| Formula | Space group | Method | Remark | WAlS4–WAlSe4 mixing energy (Cmmm endmembers as reference) [meV per atom] |
|---|---|---|---|---|
| WAlSe2S2 | Cmmm | HSE06 | doubtful: the cell and its end members may not have kept one structure | -24.20 |
| AlWSeS3 | Amm2 | HSE06 | doubtful: the cell and its end members may not have kept one structure | 0.909 |